{"compound": "MgZnSe2", "space_group": "P-4m2, #115", "system": "Mo dopant on a Zn site, ordered phase of the alloy", "method": "r²SCAN+rVV10 with HSE06 band edges", "remark": "such peaks were too low in GaN", "emission peak if radiative (hole capture at charge 0) [eV]": 1.31}
{"compound": "In3AlAs4", "space_group": "P-43m, #215", "system": "Ir dopant on an In site, ordered phase of the alloy", "method": "r²SCAN+rVV10 with HSE06 band edges", "remark": "such peaks were too low in GaN", "emission peak if radiative (hole capture at charge 0) [eV]": 0.37}